DFT results

Calculations on Pt substituting for Al (next to 2 Co and 6 Ru) in Ru2CoAl3 in Fmmm (1 in 12) with PBEsol yield an electronic density of states near the Fermi level (within about 0.4 eV) of 0.644 states/eV per atom.
Calculations on BiAgPd3Ni3 in Amm2 with SOGGA yield an electronic density of states near the Fermi level (within about 0.4 eV) of 1.135 states/eV per atom, a spin polarisation of the electronic states near the Fermi level of -20.94 %, a maximum site-projected spin moment of 0.252 μB and a mixing enthalpy with respect to P4/mmm Pd6AgBi and P4/mmm Ni6AgBi of 31.38 meV per atom.
With HSE06, we obtain for vanadium at the titanium position in ε-Ti2N (V doping level: 12.5%) an electronic density of states near the Fermi level (within about 0.4 eV) of 0.353 states/eV per atom.
With r2SCAN, we obtain for the neutral gold vacancy (12-fold site) in Au6CaGe2 in P4/mmm (simulation box of 36 atoms) an electronic density of states near the Fermi level (within about 0.4 eV) of 0.288 states/eV per atom.
Calculations on P substituting for C in YRu2Zn2C in P4/mmm (1 in 4) with HISS yield an electronic density of states near the Fermi level (within about 0.4 eV) of 0.251 states/eV per atom.
With HLE17, we obtain for a neutral Ru vacancy in Ru2GaP in P4/mmm (32-atom cell) (remark: doubtful: the average over energy may be far from the value at the Fermi level itself, and can even change the other way) an electronic density of states near the Fermi level (within about 0.4 eV) of 0.350 states/eV per atom.
Calculations on Cu substituting for Pt in Mg2PtSn in P4/mmm (1 in 8) with PBEsol yield an electronic density of states near the Fermi level (within about 0.4 eV) of 0.355 states/eV per atom.
With PBEsol, we obtain for the neutral calcium vacancy in PtCaAs in P-6m2 (simulation box of 24 atoms) (remark: doubtful) an electronic density of states near the Fermi level (within about 0.4 eV) of 0.447 states/eV per atom.